{"formula": "Ru", "sg": "P6₃/mmc", "case": "Cr substituting for Ru at the (101̄1) coherent twin boundary", "xc": "r2SCAN", "magnetic moment of Cr (on the tighter site in the fault plane) [μB]": 1.47, "μ(Cr) far from the fault [μB]": 1.89}
{"formula": "AlRu", "sg": "Pm3̄m", "case": "substitutional Cr on the Ru sublattice at an anti-phase boundary on (112), 1/2[111̄] translation, with the structure then moved off ideal parallel to the fault plane", "xc": "r2SCAN", "μ(Cr) at the nearest site to the fault plane [μB]": 2.40, "μ(Cr) far from the fault [μB]": 3.12}